Computed values

| Formula | Space group | System | Method | Result |
|---|---|---|---|---|
| Pb8Cr7PoO32 | P1 | - | r²SCAN | ΔH$_f$ -1.63 eV per atom |
| CaSn$_2$S$_3$ | P-3m1, no. 164 | - | r²SCAN+rVV10 | cell volume per atom 24.1 Å^3/atom |
| TaVO$_5$ | Pnma, no. 62 | - | HSE | calculated band gap 3.56 eV |
| MgTlAs | P2$_1$/m, no. 11 | temperature: 300 | Boltzmann equation in r²SCAN | κ$_l$,avg (300 K, phonon BTE, r2SCAN) 1.16 W m⁻¹ K⁻¹; lowest directional κ$_L$ at room temperature (r2SCAN, phonon BTE) 0.80 W m⁻¹ K⁻¹; anisotropy factor κ$_{lat}$(max)/κ$_{lat}$(min) at room temperature from the BTE with the r2SCAN meta-GGA 1.68; mean phonon Γ/ω at room temperature (r2SCAN BTE) 3.90 %; off-diagonal share of the lattice thermal conductivity at room temperature from r2SCAN Boltzmann transport 8.00 % |
| KYHfS$_4$ | Pmma, no. 51 | (001) surface | r²SCAN | surface energy per unit area 0.19 J m⁻² |
| orthorhombic KSCN | - | (012) surface | r²SCAN | surface energy per unit area 0.17 J m⁻² |
| Sr$_2$PBr | R-3m, no. 166 | - | HSE | calculated band gap 2.23 eV |
| Y2TiO5 | C2/c | - | r²SCAN+rVV10 | net magnetic moment μ 0.00 Bohr magnetons per atom |
| K2NaMoO5 | Pbcm | - | r²SCAN+U | cell volume per atom 17.2 Å^3/atom |
| Ho4Si2As3 | P-3m1 | element: Si | r²SCAN | specific surface energy of the easiest face in its most favourable termination 0.74 J m⁻²; Φ (lowest-energy face, lowest-energy termination) 4.00 eV; proportion of silicon on the lowest-energy crystal face as viewed from above 22 % |
| BaGdO$_2$ | R-3m, no. 166 | - | r²SCAN | maximum atomic magnetic moment μ$_{max}$ 6.89 μB; J$_s$ 0.00 T; abs((N_↑ − N_↓)/(N_↑ + N_↓)) at E$_F$ 0.00 %; energetic preference for ferromagnetism over the lowest-lying alternative ordering -8 meV per magnetic atom |
| Fe2Ni2S | I4/m | - | r²SCAN | incompressibility 96 GPa |
| Fe2Pd5Pt2 | C2/m | - | r²SCAN | elastic shear modulus 63 GPa; elastic modulus 170 GPa |
| BaTe | R-3m, no. 166 | - | r²SCAN+rVV10 | elastic shear modulus 17 GPa; elastic modulus 44 GPa |
| Zn24Se6S17 | I-4m2 | - | HSE | calculated band gap 2.42 eV |
| MnFeCo$_2$ | Fm-3m, no. 225 | - | r²SCAN | ρ 8.26 g/cm³; E$_{compound}$ − E$_{competing}$ phases 19 meV atom⁻¹; cohesive energy of the solid 4.54 eV per atom; density of states at the Fermi level 0.39 per eV per atom |